| formula | space group | system | method | remark | result |
|---|---|---|---|---|---|
| gas-phase dissociative ionization e⁻ + MoO(NMe2) → MoO + NMe2⁺ (rearranged) + 2 e⁻ | - | - | B2GP-PLYP-D3(BJ)//ωB97X-D3(BJ) | not checked against measurements | thermochemical threshold at 0 K 9.51 eV |
| amorphous oxide of Ga and Zn in the atomic ratio 1:2 | - | Zn atom (bonded to 4 O; 3.47 Å from the defect) at an O vacancy holding one H (charge +1; as H on metal; the missing O was bonded to 1 Ga and 3 Zn; nearest metals Ga at 1.8 Å, Zn at 2.0 Å, Zn at 2.3 Å, Zn at 3.1 Å and Ga at 3.4 Å) | HSE06 on r²SCAN geometries | such values missed their lab check; a learned potential made the glass; includes a lasting rearrangement of the glass | ⁶⁷Zn quadrupolar coupling constant C_Q 25.6 MHz |
| InAs (space group F-43m) doped with 2.8×10²⁰ cm⁻³ Hg occupying 1.56% of the In sublattice | - | periodic array of neutral dopants, at the undoped r2SCAN+rVV10 lattice, no spin-orbit coupling | TASK on r²SCAN geometries | not checked against measurements | number of free holes per dopant atom 1 |
| B at an Ru site in a-Ru₅₀Ti₅₀ | - | mean over sites | PBEsol on r²SCAN geometries | not checked against measurements; a learned potential made the glass; only 1 site gave a value; sites were chosen for an easy hop of the host's atom | E_bind to an adjacent Ru vacancy (> 0 for attraction) -0.27 eV; vacancy-mediated migration barrier into an adjacent Ru vacancy 0.64 eV |
| Au | Fm3̄m, cubic | (110) facet, 16.0 Å slab, with a stepped cut in a cell of 2.92 × 8.25 Å, for the outermost Au atom | r2SCAN meta-GGA | - | Bader effective charge Q -0.05 e; nearest-neighbor Au-Au distance 2.793 angstrom |
| the reaction SiH3Cl* → SiH3* + Cl* on Si-terminated NbSi2(10-12) precovered with 13.7 Si per nm² | - | 1.53 nm² cell | optB88-vdW//rev-vdW-DF2 | the same calculation in rev-vdW-DF2 missed its lab check on clean surfaces' barriers; the layer has a lower arrangement that the search missed | forward barrier Ea,fwd, referenced to the adsorbed reactant 0.63 eV; transition-state energy referenced to the vapour-phase reactant 0.16 eV |
| monoclinic (P21/c) HfO2 with Mg on 3.12% of the cation sites and Mo on 3.12% of the cation sites | - | stress-free, one quasi-random Hf30MgMoO64 cell | HSE06 hybrid DFT | not checked against measurements | minimum pseudocubic lattice parameter 5.119 angstrom; bpc (apc ≤ bpc ≤ cpc) 5.161 angstrom; longest pseudocubic lattice parameter 5.301 angstrom |
| amorphous 5:1:3 indium-gallium-zinc oxide | - | O atom (of a hydroxyl; neighbours In at 2.20 Å (which has 5 O), In at 2.21 Å (6 O), Zn at 2.38 Å (5 O); H at 0.965 Å; 0.97 Å from the defect) at interstitial H (charge -1; as a hydroxyl; nearest metals Zn at 2.6 Å, Zn at 2.6 Å, In at 2.6 Å, In at 2.6 Å and Ga at 2.7 Å) | r²SCAN ΔSCF | a learned potential made the glass; metals trap two of the electrons, and in HSE06 such forms are almost never as stable as charge +1; includes a lasting rearrangement of the glass; without the cell's charged background, about 0.2 eV higher per unit of positive charge | O 1s core-level shift (CLS) from the mean O binding energy in the pristine film 1.23 eV |
| hydroxylated m-HfO₂(1̄11) surface with 2.3 nm⁻² terminal and 2.3 nm⁻² bridging OH | - | reaction O-GaMe2* + H2O → O-GaMe(OH)* + CH4 (co-reactant's ligand exchange; following O-H* + GaMe3 → O-GaMe2* + CH4; the grafted Ga is bonded to one O and one OH of the surface), 1.31 nm² cell | transition-state theory on rev-vdW-DF2//r²SCAN+rVV10 | r2SCAN+rVV10 missed its lab check on barriers; a higher saddle may lie on the way; the barrier may be largely the molecule's release from another site | log10 reaction rate (s⁻¹ per free site, from the gas, 1 Torr, 300 °C) 2.2; log10 reaction rate (s⁻¹ per free site, from the gas, 1 Torr, 400 °C) 2.2; log10 of the first-order rate constant in s⁻¹ for barrier crossing from the adsorbed state at 100 °C -2.5; log10 of the first-order rate constant in s⁻¹ for barrier crossing from the adsorbed state at 200 °C 0.6; log10 of the first-order rate constant in s⁻¹ for barrier crossing from the adsorbed state at 300 °C 2.7; log10 of the first-order rate constant in s⁻¹ for barrier crossing from the adsorbed state at 400 °C 4.1 |
| amorphous oxide of In and Ga in the atomic ratio 1:5 | - | O atom (bonded to 1 In and 2 Ga; 3.76 Å from the defect) at an O vacancy holding one H (charge -1; as H on metal; the missing O was bonded to 1 In and 2 Ga; nearest metals Ga at 1.3 Å, Ga at 1.8 Å, In at 2.4 Å, Ga at 3.1 Å and Ga at 3.6 Å) | HSE06 on r²SCAN geometries | such values missed their lab check; a learned potential made the glass; the structure isn't a minimum in HSE06; it may ionize in a larger cell; metals trap two of the electrons, and in HSE06 such forms are almost never as stable as charge +1 | nuclear quadrupole coupling constant C_Q of ¹⁷O 4.60 MHz |
| B1 MgO | - | vanadium-on-Mg substitution, charge +2, spin 1/2, about D4h symmetry, nucleus: V with 6 O at 1.90 to 1.99 Å, part of the defect and with the most spin | r²SCAN on HSE06 geometries | not checked against measurements | ⁵¹V nuclear quadrupole coupling constant (NQCC) -5.55 MHz |
| amorphous SiO2 with 4.1 OH per nm² | - | band of the Si-O stretch of OH bonded to Si (mixed with the bend of OH bonded to Si; motion of the slab's own bonds; the higher in wavenumber of 2 such; one mode per cell) at the reacting site before the step O-H* + O-SiCl3* → (O)2SiCl2* + HCl (earlier: SiCl4 binds at O-H and loses Cl as HCl), 1.5 nm² cell | rev-vdW-DF2 | not checked against measurements; one small patch, and a learned potential made the glass | surface-normal component of the infrared intensity per cell 13 km/mol |
| rutile GeO₂ | - | vanadium-on-Ge substitution, net spin 0 μB at charge +1 and 1 μB at charge 0 | DD-r²SCAN + one-dimensional multiphonon theory with HSE06 coupling | other routes probably dominate; such values missed their lab check badly, and real capture can be far faster | hole capture cross-section σp at 300 K via direct multiphonon emission, defect charge q = 0 before capture 4.1e-20 cm² |
| amorphous In-Ga-Zn oxide (In:Ga:Zn = 1:1:2) | - | O atom (bonded to 2 In and 1 Ga; 3.33 Å from the defect) at interstitial H (charge -1; as H on metal; nearest metals Zn at 1.7 Å, Zn at 1.8 Å, Zn at 2.8 Å, Zn at 3.0 Å and In at 3.0 Å) | r2SCAN meta-GGA | such values missed their lab check; a learned potential made the glass; usually not the lowest form at this charge | nuclear quadrupole coupling constant C_Q of ¹⁷O 4.40 MHz; asymmetry ηQ of the quadrupole coupling tensor 0.66 |
| Ge(100)-(2×1) with each dimer capped by two H, one per atom, plus 6.3 adsorbed O per nm² | - | removal of one surface atom as GeO(g), 1.28 nm² cell | RPBE//r²SCAN+rVV10 | not checked against measurements; a rebuilt layer, which a real surface needn't reach; an upper bound | lowest removal energy found among the sites, with any ligands supplied by the surface 2.90 eV |
| cleavage of SiH₃Cl* into SiH₂Cl* and H* on the (100) face of Co/Si-terminated CoSi predosed with 1.3 iPr-amd per square nanometre | - | 1.56 nm² cell, iPr-amd: N,N'-diisopropylacetamidinate | harmonic transition-state theory on optB88-vdW//rev-vdW-DF2 | the same calculation in rev-vdW-DF2 missed its lab check on clean surfaces' barriers | log₁₀(k_−1/s⁻¹), reverse step, per site with θ = 1 for each reacting adsorbate, T = 300 °C 9.4; log10(reaction probability per collision from the gas) at 300 °C, site blocking by the layer ignored 0.0 |
| epitaxial Al₀.₂₅Ga₀.₇₅As constrained to the in-plane lattice of its GaAs(001) substrate | - | Al atom (bonded to 1 Ga at 2.39 Å and 3 As at 2.46 to 2.47 Å; bonded to the added Ga; 3.5 Å into the Al0.25Ga0.75As from the interface) at Ga on As's site (charge -2; 5.0 Å into the Al0.25Ga0.75As from the interface) in a stack | r²SCAN ΔSCF on HSE06 geometries | atoms' shifts narrowly missed their lab check; one small model of the interface; the alloy is an ordered stand-in; the frozen core made Al's shifts 12% off in test molecules | EB(Al 2p) − ⟨EB⟩(Al 2p inside defect-free Al₀.₂₅Ga₀.₇₅As) -1.33 eV |
| β-Si3N4(0001) with 6.0 NH2 and 6.0 NH per nm² | - | reaction Ta-N-H* + Ti(NMe2)4 → Ta-N-Ti(NMe2)3* + HNMe2 (next cycle's ligand exchange; following N-H* + TaCl5 → N-TaCl4* + HCl and then N-TaCl4* + NH3 → N-TaCl3(NH2)* + HCl and then N-TaCl3(NH2)* + NH3 → N-TaCl2(NH2)2* + HCl and then N-TaCl2(NH2)2* + NH3 → N-TaCl(NH2)3* + HCl and then N-TaCl(NH2)3* + NH3 → N-Ta(NH2)4* + HCl; the grafted Ta is bonded to one NH of the surface), 1.50 nm² cell | HSE06-D3(BJ)//r²SCAN+rVV10 with a ωB97M-V cluster correction | not checked against measurements | pre-reaction adsorption energy (negative = energetically favorable) -0.84 eV |
| amorphous Si2N2O with 1.7 NH2, 3.4 OH and 3.4 NH per nm² | - | etch step (*N)(*O)2Si(NH2) + HF(g) + HF(g) → (*N)(*O)2SiF + HF(g) + NH3(g) (HF replacing NH2, with a second HF as the proton's relay), at the Si that starts bonded to O at 1.63, O at 1.64, N at 1.71 and N at 1.72 Å, whose 1.71 Å bond breaks, 1.18 nm² cell | r²SCAN+rVV10 | one patch of a glass that a learned potential made; one site of one small amorphous model; the saddle covers only a later part of the step; the surface is metastable, as it has a lower form | ZPE correction to the activation energy from the adsorbed state 0.10 eV; ZPE(TS) − ZPE(separated reactants) 0.25 eV |
| PtAl | P2₁3, cubic | Nᵢ-V_Al pair | LAK + defect scattering theory | not checked against measurements; only the initial slope, as a whole at.% may add far less; spin-orbit coupling would change it; only metastable, as the same atoms are lower as a pair; another form has nearly the same energy | Δρ0/c in the dilute limit 137 μΩ cm per at.% |
| Si-terminated bare CoSi₂(111) surface (outermost trilayer Si-Co-Si) | - | O atom (in O3Ru; bonded to Ru, and to Si of the surface; O-Ru 2.01 Å, O-surface Si 1.62 Å) of reacted RuO4 (split into O3Ru (on Co and Si) and O (on Co and Si)), coverage 0.91 per nm² | r²SCAN+rVV10 | other products may be lower | height z (z = 0 at the top heavy atom of the adsorbate-free surface) 1.6 angstrom |
| amorphous 3:1:1 indium-gallium-zinc oxide | - | 14 Ga atoms, defect-free, quenched sample 5 | r2SCAN meta-GGA | not checked against measurements; a learned potential made the glass | average initial-state Ga 1s binding energy shift of the 9 atoms coordinated by 4 O, relative to the average over all Ga atoms 0.01 eV; average initial-state Ga 1s binding energy shift of the 4 atoms coordinated by 5 O, relative to the average over all Ga atoms 0.03 eV |
| RhSi | P213 | B20 structure, in shear on (001) along [010], other stresses relaxed | r2SCAN meta-GGA | - | true stress in shear at 1.4% strain 1.44 GPa; true stress in shear at 3.5% strain 3.55 GPa; true stress in shear at 7% strain 6.86 GPa; true stress in shear at 10.5% strain 9.60 GPa; true stress in shear at 12.2% strain 10.6 GPa; true stress in shear at 14% strain 11.3 GPa |
| Ag at the coincidence interface of Ir(111) with β-Si3N4(0001) | - | one solute atom per 1.60 nm², matched at 25:3 surface cells, rotated by 30°, Si3N4 strained by 3.2% and 3.2% | DFT (PBEsol) | the same calculation in r2SCAN missed its lab check; an idealized interface, with no sites tried inside the Si3N4; the fracture surfaces are metastable | Rice-Wang strengthening energy per solute atom (positive = strengthening, negative = embrittling), solute remaining on the Ir surface 0.03 eV |
| ZnInGaO₄ | R3m, rhombohedral | N_O, ordered model, (3 Ga + 1 Zn)-coordinated O site, neutral, 1 unpaired electron, 1e20 defects/cm³ | PBEsol (partly with r²SCAN force constants) + T-matrix and Boltzmann transport | the same calculation in r2SCAN missed its lab check; leaves out scattering by the defect's spin or reorientation; the real, disordered material conducts heat much less well | lattice contribution to the thermal conductivity in the c direction at 300 K 16.2 W/m·K |
| bare (110)-oriented tungsten surface | - | surface W atom (bonded to 10 W, and to 2 C of the adsorbate; level with the adsorbate-free surface's top heavy atom; one of 2 alike) beside intact adsorbed HfCp(NMe2)3, coverage 0.88 per nm² | PBEsol ΔSCF on r²SCAN+rVV10 geometries | its lab check passed, but had no case like this; partly dissociated, with a bond stretched by over 18% | W 4f7/2 BE (vs. EF, one-point calibration to experiment) 31.03 eV; W 4f7/2 binding energy shift relative to the substrate peak -0.36 eV |
| tetragonal SrTiO₃ | I4/mcm, tetragonal | Cr_Ti, charge +1, spin 1/2, about C1 symmetry | DD-PBE0 on HSE06 geometries | some of the distortion may be the host's own | total chromium spin population 1.00 electrons; total oxygen spin population -0.02 electrons; total strontium spin population 0.00 electrons; total titanium spin population 0.01 electrons |
| AlI₃ on Al/Sc-terminated Al₃Sc(111) with 5.2 preadsorbed I atoms/nm² | - | 1.16 nm² cell | rev-vdW-DF2 | an adsorbed state may be short-lived | Bader net charge Q_ads -0.70 e; adsorption-induced work function change 0.55 eV; highest unscaled harmonic adsorbate frequency ω_max 311 cm⁻¹ |
| CH₂ adsorbate on Ru(0001) predosed with 1.3 cod per square nanometre | - | 1.59 nm² cell, cod: 1,5-cyclooctadiene | r²SCAN+rVV10//rev-vdW-DF2 | the same calculation in rev-vdW-DF2 missed its lab check on clean surfaces | energy of formation from CH₄(g) and H₂(g) 0.46 eV |
| dissociation of adsorbed CH₃OH into adsorbed CH₃O and H on Ir(211) with 1.6 preadsorbed Cp ligands per nm² | - | 1.82 nm² cell | RPBE//rev-vdW-DF2 | the clean surface's cell may differ in width | transition-state destabilisation relative to the clean surface, both energies referenced to the gas (positive = less stable) 0.11 eV |
| c-Si | - | S_Si-Sb_Si pair, net spin 0 μB at charge +1 and 1 μB at charge 0 | HSE06 hybrid DFT | it has rearranged away from the named sites; depends on the cell's size; such values missed their lab check | emission linewidth at 0 K for hole capture by the 0 charge state 0.07 eV |
| wurtzite GaN | P6₃mc, hexagonal | Mg_Ga-Zn_Ga pair, charge -1, spin 1/2, about C1 symmetry, nucleus: Ga with 4 N at 1.92 to 1.95 Å, 1.92 Å from the atom with the most spin, mean of 2 alike | HSE06 hybrid DFT | the sign means little, as η is near 1 | ⁶⁹Ga quadrupolar coupling constant CQ 3.84 MHz; asymmetry of the EFG tensor 0.91 |